Simulation summary

BaPtAl2 in Cmcm, (001) surface, 11.0 Å film by HSE12s (remark: doubtful: it includes the strain energy of another functional's geometry) => surface energy σ 0.99 J m-2
Fr3As in P63/mmc, (0001) surface, 5.7 Å film by HISS (remark: doubtful: it includes the strain energy of another functional's geometry) => surface energy σ 0.14 J m-2
alpha-GaBr<sub>2</sub> in No. 52, (001) face, film 5.0 angstroms in thickness by SevenNet-0 (machine-learned potential) => surface energy σ 0.00 J m-2
tetragonal Cs<sub>3</sub>Au<sub>2</sub>Br in No. 123, (110) face, film 8.9 angstroms in thickness by PET-OMat-S (machine-learned potential) => surface energy σ 0.12 J m-2